First-principles data

Crystal  Space group  Case  Theory  Result
PbZrO3  Amm2  -1% biaxial strain in the (001) plane  DFT (PBE)  longest distance from Zr to its first shell of neighbours 2.246 Å; strain normal to the (001) plane 0.946 %
BaCaZr₂O₆  Imm2, #44  -  DFT (PBEsol)  longest distance from Zr to its first shell of neighbours 2.123 Å
Zr₂NiP  P2₁/m, #11  +2.4% isotropic strain within the (001) plane  DFT (PBE)  longest distance from Zr to its first shell of neighbours 2.883 Å; strain normal to the (001) plane -2.100 %
Hf₃ZrO₈  Cmmm, #65  5 GPa  r2SCAN meta-GGA  longest distance from Zr to its first shell of neighbours 2.187 Å; change in volume -1.748 %
Ba₃ZrTi₂O₉  Pmm2, #25  +1.2% isotropic strain within the (001) plane  r2SCAN meta-GGA  longest distance from Zr to its first shell of neighbours 2.166 Å; strain normal to the (001) plane -1.020 %
NaLaZr2O6  Imm2  +2% uniaxial strain along [010]  DFT (PBEsol)  longest distance from Zr to its first shell of neighbours 2.165 Å; mean transverse strain -0.406 %
Pb₃ZrNb₂O₉  Cmmm, #65  +1.6% isotropic strain within the (001) plane  r2SCAN meta-GGA  longest distance from Zr to its first shell of neighbours 2.132 Å; strain normal to the (001) plane -0.986 %
HfZr₄TiN₆  Cm, #8  -1.2% isotropic strain within the (100) plane  DFT (PBE)  longest distance from Zr to its first shell of neighbours 2.341 Å; strain normal to the (100) plane 1.021 %
Hf₃Zr₂CN₄  Immm, #71  +1.2% isotropic strain within the (001) plane  DFT (PBEsol)  longest distance from Zr to its first shell of neighbours 2.295 Å; strain normal to the (001) plane -0.760 %
ZrTaGe₂  Pmm2, #25  -  DFT (PBEsol)  longest distance from Zr to its first shell of neighbours 3.094 Å
Pb3Zr2TiO9  Amm2  -0.5% biaxial strain in the (001) plane  DFT (PBE)  longest distance from Zr to its first shell of neighbours 2.286 Å; strain normal to the (001) plane 0.454 %
ZrTi₂N₃  Immm, #71  -0.5% isotropic strain within the (010) plane  DFT (PBE)  longest distance from Zr to its first shell of neighbours 2.232 Å; strain normal to the (010) plane 0.214 %